DFT results

KTaTe2 (space group P-6m2) was studied in DFT (r2SCAN), where its electron effective mass m* equals 0.76 m0.
LuBeAlC2 (space group P3m1, trigonal) was studied in r2SCAN+rVV10, where its electron effective mass m* equals 0.40 m0.
RbPb2Ta3O10 (space group Amm2) was studied in DFT (r2SCAN), where its electron effective mass m* equals 0.61 m0.
CdSnP2 chalcopyrite was studied in DFT (r2SCAN), where its electron effective mass m* equals 0.10 m0. Experiment gives it an electron mass of 0.035 m_e (density-of-states).
Within r2SCAN+rVV10, KCuAl2SeS3 (space group Ama2, orthorhombic) is found to have an electron effective mass m* of 0.32 m0.
Within DFT (r2SCAN), CaCuAs (space group P63/mmc) is found to have an electron effective mass m* of 0.77 m0.
Within DFT (r2SCAN), ordered Mg0.5Hg0.5O (space group R-3m, rhombohedral) is found to have an electron effective mass m* of 0.48 m0.
Within r2SCAN+D4, NbS2Cl2 (space group C2/m, monoclinic) is found to have an electron effective mass m* of 2.04 m0.
Rb3VO4 (space group I-42m, tetragonal) was studied in DFT (r2SCAN), where its electron effective mass m* equals 0.87 m0.
Within DFT (r2SCAN), Zr2TiBr6 (space group Cm, monoclinic) is found to have an electron effective mass m* of 0.99 m0.
Within r2SCAN+rVV10, SrSnS2 (space group Pm) is found to have an electron effective mass m* of 0.23 m0.
Within DFT (r2SCAN), Li3YN2 (space group P-3m1) is found to have an electron effective mass m* of 0.51 m0.
Within DFT (r2SCAN), MgGeN2 (space group Pmc21, orthorhombic) is found to have an electron effective mass m* of 0.24 m0.
Within DFT (r2SCAN), ordered ZnHf0.5Ti0.5N2 (space group I-4, tetragonal) is found to have an electron effective mass m* of 0.76 m0.
beta-NaFeO2-type LiInSe2 was studied in r2SCAN+rVV10, where its electron effective mass m* equals 0.27 m0.
Within DFT (r2SCAN), ordered BSe0.5S0.5 (space group R3m, rhombohedral) is found to have an electron effective mass m* of 0.46 m0.